First-principles data

ReSi4V, slab model of the (100) surface, film thickness ca. 8 Å, Miller indices {001} referred to the underlying tetragonal lattice
functional: DFT-PBE
computed band gap Eg: 0.00 eV

Cd2SSe (P4/mmm, no. 123)
functional: revPBE
remark: doubtful: it includes the strain energy of another functional's geometry
E_form: -0.39 eV atom⁻¹